{"formula": "BaY2NiO5", "sg": "Immm", "xc": "r2SCAN+U", "shear modulus [GPa]": 76, "Young's modulus [GPa]": 195}
{"formula": "hexagonal LaZnSn", "sg": "P63/mmc", "xc": "DFT (r2SCAN)", "shear modulus [GPa]": 45, "Young's modulus [GPa]": 109}
{"formula": "rhombohedral ZrTi2Ni9", "sg": "R-3m", "xc": "DFT (r2SCAN)", "formation energy [eV per atom]": -0.44}
{"formula": "Rb3AuPb4", "sg": "Pmmn", "xc": "DFT (r2SCAN)", "density [g/cm³]": 6.41, "energy above competing phases [meV/atom]": -36, "cohesive energy [eV/atom]": 2.48}